First-principles data

According to rVV10, Re₂MoSe₄Te₂ (P3m1) has a volume per atom of 24.1 Å^3/atom.
At the SevenNet-l3i5 (machine-learned potential) level, SrSi4O9 (P-6c2) (on the lattice of BaSi4O9) shows an elastic stiffness coefficient c44 of 57.62 GPa, a Poisson's ratio (Voigt–Reuss–Hill average) of 0.262, an aggregate compressional wave velocity VP of 8.003 km/s, a shear sound speed (polycrystalline) of 4.547 km/s and a θD from elastic constants of 645.3 K.
According to rev-vdW-DF2, NiC₂N₂SeS (Cm) (spins 120° spiral) has a total magnetic moment per atom of 0.00 μB per atom.
According to WC, MnAl₂ (P4/mmm) (on the lattice of MnGa2) has a density of states within about 0.2 eV of the Fermi energy of 0.602 states/eV per atom, a mean carrier speed at the Fermi energy of 3.554 10⁵ m/s, a spin polarization P close to the Fermi level of 3.65 % and a largest local spin magnetic moment μ_spin of 1.417 μ_B.
According to MS2, Al₂SSeTe (P1) has a calculated band gap Eg of 1.71 eV.
According to PBEsol, Y₆PbGe₃Si₄ (P1) (-1.5% biaxial strain in the (001) plane) has a volume per atom of 21.0 Å^3/atom.
At the vdW-DF2 level, TaMo₃SSe₇ (Pm) shows an enthalpy of formation of -0.64 eV per atom.
At the HSE06 level, MgHg2ZnTe4 (R3m) (R3m order with 20% unlike pairs) shows an a of 4.549 angstrom, a unit cell dimension c of 44.65 angstrom, a density of 6.234 g cm⁻³ and a mean nearest-neighbour distance of 2.766 angstrom.
At the r2SCAN level, Y₁₂InSn₃ (P4/mmm) shows a volume per atom of 28.4 Å^3/atom.
According to MACE-MPA-0+D3(BJ) (machine-learned potential), Ge2HfSiO8 (Pmmm) (remark: without LO-TO splitting) has a maximum zone-center phonon frequency (no LO-TO splitting) of 869 1/cm.
At the r2SCAN level, CoRu₂Ni₃Si₆ (P4mm) (remark: doubtful: the result may have an error that comes from the set-up or the analysis) shows a Ru-site bond distance averaged over the first neighbor shell of 2.549 angstrom.
At the PET-OMat-S (machine-learned potential) level, VCoGe (P-43m) shows a shear sound speed (polycrystalline) of 3.139 km/s and a θD from elastic constants of 427.4 K.
According to SOGGA11, Ag₃BiGa₂Se₆ (I4̄) has a calculated minimum direct band gap of 1.638 eV.
At the SevenNet-l3i5 (machine-learned potential) level, NiPt₃Se₄ (Fmmm) shows a lowest zone-center optical phonon frequency (negative if imaginary) of 39.30 1/cm.
At the HISS level, Ca4Ni4Al (C2/m) (+1.5% biaxial strain in the (010) plane, other dimensions held) shows a density of states within about 0.2 eV of the Fermi energy of 0.367 states/eV per atom, an E_strain of 3.258 meV atom⁻¹ and an average of the two in-plane principal stresses (tension taken as positive) of 1.646 GPa.
According to PET-OMat-S+D3(BJ) (machine-learned potential), Zr₂TiPd₂Ni₂As₄ (Pm) (-3% biaxial strain in the (001) plane) has a volume per atom of 15.7 Å^3/atom.
At the r2SCAN level, Fr₂PtH₄ (I4/mmm) shows a K0 of 13 GPa.
According to HSE06, Pb5Mg2Se2Te5 (R3m) (+1.5% biaxial strain in the (0001) plane) has a volume per atom of 31.0 Å^3/atom.
According to LDA, InCoS₂ (R3̄m) (on the lattice of AuCoS2) has a density of states within about 0.2 eV of the Fermi energy of 0.347 states/eV per atom, a mean carrier speed at the Fermi energy of 4.500 10⁵ m/s, an elastic stiffness coefficient c11 of 209.4 GPa, an elastic stiffness coefficient c12 of 117.3 GPa, an elastic stiffness coefficient c13 of 103.4 GPa and an elastic stiffness coefficient c33 of 360.7 GPa.
According to r2SCAN, InAl₂GaAs₂Bi₂ (Cm) (on the lattice of InAl2GaAs2Sb2) has a 50th-percentile optical transition energy of 3.518 eV.
At the PBEsol level, AuCu₂Li (I4̄m2) (+1.6% biaxial strain in the (110) plane) shows a volume per atom of 13.4 Å^3/atom.
According to r2SCAN+SOC, W₃Si₂ (P4/mbm) has a calculated band gap Eg of 0.00 eV.
According to MVS, TiIrCuAl₅ (P3m1) has a calculated band gap Eg of 0.00 eV.
According to PET-OMat-S (machine-learned potential), FeIrN₄ (P2₁2₁2) has a lowest zone-center optical phonon frequency (negative if imaginary) of 169.0 1/cm.